An H atom (of a hydroxyl; nearest O at 0.972 and 2.20 Å; its O has Zn at 1.95 Å (which has 4 O), Zn at 2.11 Å (5 O), In at 2.35 Å (5 O)) at interstitial H (charge -1; as a hydroxyl; nearest metals Zn at 2.4 Å, Zn at 2.5 Å, In at 2.7 Å, In at 2.8 Å and Ga at 3.2 Å) in amorphous phase of InGaZnO4 (270 K/ps quench) was studied in HSE06 on r²SCAN geometries (remark: such values missed their lab check, which had only other elements; a learned potential made the glass; metals trap two of the electrons, and in HSE06 such forms are almost never as stable as charge +1), where its ²H quadrupole coupling constant C_Q equals 0.282 MHz and its electric-field-gradient (EFG) asymmetry η equals 0.01.